When the reaction HCOOH* → COOH* + H* on Mo(110) precovered with 10.7 O per nm² (1.12 nm² cell) is calculated with optB88-vdW//rev-vdW-DF2 (remark: the same calculation in rev-vdW-DF2 missed its lab check on clean surfaces' barriers; the layer has a lower arrangement that the search missed; the barrier may be far too high, as the path may not begin at the reactant's lowest pose; counts from the reactant's rearranged layer; the top may be too high, as its layer is in a higher form than the reactant's), the E$_{TS}$(covered) − E$_{TS}$(clean), both relative to the gas phase is 0.90 eV.
When the dissociation step H$_{2}$(a) → 2 H(a) over Ru(0001) with a Cp ligand density of 1.3 nm⁻² (slab area 1.59 × 10⁻¹⁴ cm² per cell) is calculated with optB88-vdW//rev-vdW-DF2 (remark: the same calculation in rev-vdW-DF2 missed its lab check on clean surfaces' barriers; the clean surface's cell may differ in width), the E$_{TS}$(covered) − E$_{TS}$(clean), both relative to the gas phase is 0.02 eV.